SnGeTe2 (R3m), (11-20) surface, 8.6 Å film by DFT-PBEsol → ionization potential 4.52 eV
tetragonal LiGaO$_{2}$ (P4$_{1}$2$_{1}$2, no. 92), (001) surface, 6.4 Å film by DFT (LDA) → ionization potential 6.69 eV
rhombohedral SbVC$_{2}$ (R3m, no. 160), freestanding sheet, 2 layers by PBE+D3(BJ) (remark: doubtful) → ionization potential 5.67 eV
orthorhombic ordered Hf$_{0.5}$Zr$_{0.5}$O$_{2}$ (Pmmn, no. 59), (100) surface, 7.1 Å film by PBE0@PBE → ionization potential 7.39 eV
AlInGa10Te10Se2, sheet by PBEsol+D3 (remark: doubtful) → ionization potential 5.04 eV
rock-salt YN, (001) surface, 7.3 Å film by DFT-PBEsol → ionization potential 3.22 eV
trigonal ordered Cd$_{0.5}$Hg$_{0.5}$Se (P3m1, no. 156), (11$\bar{2}$0) surface, 8.8 Å film by DFT-HSE06 → ionization potential 6.22 eV
orthorhombic FeAlF$_{5}$ (Immm, no. 71), (100) surface, 5.4 Å film by DFT-PBE → ionization potential 4.49 eV